Calculated properties

hexagonal MnAl2Si (P63/mmc), substitutional Zn on the Al site, sublattice concentration 1/16
functional: HSE
N(E) within ~0.4 eV of E_F: 0.337 states/eV per atom

cubic AuZn (P213), neutral H at an interstitial site, 32 atoms per supercell
functional: r²SCAN+D4
N(E) within ~0.4 eV of E_F: 0.195 states/eV per atom

CoNb3S6 (P6322), Sn substituting for Co, 1 in 4
functional: HSE
N(E) within ~0.4 eV of E_F: 0.154 states/eV per atom

tetragonal Ti12AgZn3 (P4/mmm)
functional: r²SCAN
N(E) within ~0.4 eV of E_F: 1.229 states/eV per atom

orthorhombic SrCu2O3 (Cmmm), substitutional N on the O site (3-fold site), sublattice concentration 1/18
functional: AM05
N(E) within ~0.4 eV of E_F: 0.364 states/eV per atom

orthorhombic VMoIr10 (Imm2)
functional: HSE
N(E) within ~0.4 eV of E_F: 0.632 states/eV per atom

cubic CrNi3Te4 (P-43m), neutral B at an interstitial site, 32 atoms per supercell
functional: GGA-PBEsol
N(E) within ~0.4 eV of E_F: 0.693 states/eV per atom
spin polarization ratio near the Fermi energy: -1.97 %
total magnetization of the cell: 0.766 μ_B
largest single-site spin moment (m_max): 0.794 μ_B

rhombohedral La2BiS (R-3m)
functional: r²SCAN
N(E) within ~0.4 eV of E_F: 0.445 states/eV per atom

tetragonal LaRu2GeSi (I4mm), neutral Ge on the Si site, 25 atoms per supercell
functional: r²SCAN
N(E) within ~0.4 eV of E_F: 0.447 states/eV per atom

δ-Pd2Al3, substitutional W on the Pd site, sublattice concentration 1/18
functional: rev-vdW-DF2
N(E) within ~0.4 eV of E_F: 0.324 states/eV per atom

CaYPd5Ge2 (P4/mmm), neutral H interstitial, 36-atom cell
functional: MVS
N(E) within ~0.4 eV of E_F: 0.429 states/eV per atom

trigonal MgYAlGe2 (P3m1), substitutional Cu on the Ge site (next to 1 Al, 3 Mg and 3 Y), sublattice concentration 1/12
functional: WC
N(E) within ~0.4 eV of E_F: 0.273 states/eV per atom

rhombohedral Hf3Ti4C2N5 (R3m)
functional: MS1
N(E) within ~0.4 eV of E_F: 0.320 states/eV per atom

orthorhombic IrCuAl2 (Cmme), neutral vacancy on the Ir sublattice, 32 atoms per supercell
functional: r²SCAN
N(E) within ~0.4 eV of E_F: 0.186 states/eV per atom

rhombohedral Ca4Au2Ge (R-3m), substitutional Na on the Ca site (5-fold site), with 25% sodium
functional: r²SCAN
remark: doubtful: the average over energy may be far from the value at the Fermi level itself, and can even change the other way
N(E) within ~0.4 eV of E_F: 0.337 states/eV per atom

hexagonal WAl5 (P6322), substitutional Hg on the Al site (site 1 of 3), sublattice concentration 1/30
functional: HSE
N(E) within ~0.4 eV of E_F: 0.151 states/eV per atom